Calculated properties

an independent-particle absorption spectrum (r2SCAN+rVV10, shifted to HSE06's gap) gives Cs2CdGe4 [Imm2] (gap: HSE06, wavelength: 1550, thickness: 500) (remark: on HSE06's gap) an absorption coefficient at 1550 nm of 0.00 per μm, a theoretical maximum solar cell efficiency for a film 500 nm thick of 14.6 %, a n at 1550 nm of 2.78 and a Δn at 1550 nm of 0.671.

an independent-particle absorption spectrum (r2SCAN, shifted to G0W0's gap) gives Zr2Se3S [R-3m] (gap: G0W0, wavelength: 1550, thickness: 500) (remark: on G0W0's gap) an absorption coefficient at 1550 nm of 0.00 per μm, a theoretical maximum solar cell efficiency for a film 500 nm thick of 28.7 %, a n at 1550 nm of 3.15 and a Δn at 1550 nm of 0.132.